Q: What does r²SCAN give for argon solute at the Σ5 (210)[001] coincidence-site-lattice symmetric tilt boundary in bcc molybdenum (one solute per 0.89 nm² of boundary area) (remark: this method missed its lab check)?
A: The solute segregation energy to the lowest-energy site from a substitutional site in bulk Mo (negative if bound) is -2.25 eV.